DFT results

1. LiCu3ZnSi2S7 (space group Cc): r²SCAN formation energy -0.75 eV per atom
2. rhombohedral Sc2ZrTlP2Se2 (space group R-3m): r²SCAN formation energy -1.53 eV per atom
3. Na2S·5H2O (space group Cmcm): r2SCAN+rVV10 formation energy -1.13 eV per atom [measured: formation enthalpy -453.8 kcal/mol for Na2S(H2O)5]
4. MoSiO5 (space group Pnma): r2SCAN+U+rVV10 formation energy -2.33 eV per atom
5. orthorhombic Ga4As2O9 (space group Cccm): r²SCAN formation energy -1.74 eV per atom
6. BaLa2SnOS (space group P4/nmm): r2SCAN+rVV10 formation energy -2.22 eV per atom
7. orthorhombic Zr3GeO (space group Cmcm): r²SCAN formation energy -1.62 eV per atom
8. rhombohedral Ir2Cu3 (space group R-3m): r²SCAN formation energy 0.05 eV per atom
9. monoclinic samarium oxide: r2SCANh formation energy -3.75 eV per atom [measured: formation enthalpy -1823 kJ/mol (monoclinic, 298 K)]
10. sarcopside-type nickel phosphate: r2SCAN+U formation energy -2.00 eV per atom
11. triclinic Zn8Ti12N9 (space group P-1): r²SCAN formation energy -1.29 eV per atom
12. monoclinic ordered K0.5Li1.5Si2O5 (space group C2/m): r2SCAN+rVV10 formation energy -2.84 eV per atom
13. orthorhombic titanium(III) oxide (space group Fddd): r2SCAN+U formation energy -3.07 eV per atom [measured: Ti2O3 (R-3c): formation enthalpy -1570 kJ/mol (298 K)]
14. hexagonal rhenium diboride (space group P6_3/mmc): r²SCAN formation energy -0.46 eV per atom
15. tetragonal ReIr2Al4 (space group I4_1/amd): revTPSS formation energy -0.62 eV per atom
16. trigonal Sm6Ge2OsS14 (space group P3): r²SCAN formation energy -1.70 eV per atom
17. cubic Ba9Ir2 (space group Im-3): r2SCAN+rVV10 formation energy -0.07 eV per atom
18. tetragonal Ba3Ru4O16 (space group P-4): r²SCAN formation energy -1.55 eV per atom
19. orthorhombic CeBC (space group Cmcm): r²SCAN formation energy -0.47 eV per atom
20. Zn2ScTi2NbO10 (space group Pbcm): r²SCAN formation energy -2.88 eV per atom
21. orthorhombic Bi3SbS6 (space group Pmc2_1): r2SCAN+rVV10 formation energy -0.41 eV per atom
22. triclinic AsS7 (space group P1): r2SCAN+rVV10 formation energy -0.02 eV per atom
23. rhombohedral CsC7Te (space group R-3): r2SCAN+rVV10 formation energy -0.20 eV per atom
24. monoclinic K3Sc7Zr3S15 (space group Cm): GGA-PBEsol formation energy -1.84 eV per atom
25. tetragonal ordered Hg0.5Cd0.5BeTe2 (space group I-4): r²SCAN formation energy -0.40 eV per atom
26. tetragonal YNi3 (space group I-42d): r²SCAN formation energy -0.28 eV per atom
27. trigonal Hf6Ta3Sn4C6 (space group P-3m1): GGA-PBEsol formation energy -0.75 eV per atom
28. triclinic CuInZr2S6 (space group P-1): r2SCANh formation energy -1.32 eV per atom
29. tetragonal ScAlSF4 (space group P4/mmm): r²SCAN formation energy -3.51 eV per atom
30. triclinic CsAgHg2Si2Te6 (space group P-1): GGA-PBEsol formation energy -0.22 eV per atom
31. monoclinic Y4Ni11In20 (space group C2/m): r²SCAN formation energy -0.36 eV per atom
32. triclinic Ge3Se5F2 (space group P-1): r2SCAN+rVV10 formation energy -0.82 eV per atom